Within rev-vdW-DF2, an adlayer of CHC on Mo(110) (1.12 nm² cell) (remark: a forced packing, past saturation) is found to have a work function (8.0 per nm²) of 4.01 eV and a mean Bader charge per adsorbate (8.0 per nm²) of -1.07 e.
A Zn atom (bonded to 5 O; to 4 O without the defect; 2.97 Å from the defect) at an O vacancy (charge +2; the missing O was bonded to 1 In, 1 Ga and 2 Zn; nearest metals Zn at 1.8 Å, In at 2.3 Å, Zn at 2.5 Å, Zn at 3.0 Å and Ga at 3.1 Å) in amorphous mixed oxide of indium, gallium and zinc in the atomic proportions 1:1:2 was studied in LAK on r2SCAN geometries (remark: such values missed their lab check; a learned potential made the glass; includes a lasting rearrangement of the glass), where its quadrupole coupling C_Q of ⁶⁷Zn equals 26.2 MHz.